Simulation summary

[DFT-r2SCAN] N_O defect in amorphous InGaZnO4 with a low mass density of 5.24 g cm⁻³, at an O site originally bonded to Ga at 1.87 Å, In at 2.11 Å, In at 2.15 Å, Fermi level at the conduction band minimum, against ½N2 and ½O2 (remark: a learned potential made the glass; not checked against measurements, and a related check on crystals missed; a single hole may be bound too weakly; one site in one model): E_form, charge state 0 = 4.58 eV